Simulation summary

orthorhombic Be2AlPN4 (Pnma)
functional: G0W0@r²SCAN, before the exciton
calculated band gap by G0W0, before the exciton: 7.47 eV

tetragonal Co4Rh5Be3 (P4/mmm)
functional: DFT-r2SCAN
lowest optical vibration at Γ: 64 cm⁻¹
highest vibration at Γ, without the longitudinal shift: 460 cm⁻¹

TlBiSe2 (R-3m), (10-14) surface
functional: r²SCAN+rVV10
surface energy: 0.38 J/m²

tetragonal Cu2AtI (I-42d)
functional: derived from VASP (r²SCAN) and from the RPA on formation and cohesion (on r²SCAN's orbitals)
excess of the RPA's formation energy over the functional's: -0.14 eV per atom

hexagonal Re3FeB4 (P-6m2)
functional: DFT-r2SCAN
energy of formation: -0.25 eV per atom

hexagonal Mo3Ni3P2S (P-62m)
functional: DFT-r2SCAN
net moment: 0.00 μB per atom

cubic Mn7HfO12 (Pa-3)
functional: r²SCAN+U
net moment: 1.45 μB per atom

monoclinic Cu2Be2O5 (P2_1)
functional: DFT-r2SCAN
calculated band gap: 0.00 eV